Simulation summary

r2SCAN predicts that Al5PAs2Sb2 (Cm, No. 8) (uniaxially strained by +2.4% along [001], zero transverse strain) (remark: doubtful) has a hole mass (harmonic mean over directions) of 0.349 m_e.
WC predicts that hafnia (HfO2) (Pca2_1, No. 29) ((010) plane strained biaxially by +2.4%, remaining dimensions unchanged) has a hole mass (harmonic mean over directions) of 2.027 m_e, an energy relative to the unstrained cell of 18.43 meV/atom and a mean in-plane stress, positive in tension of 10.18 GPa.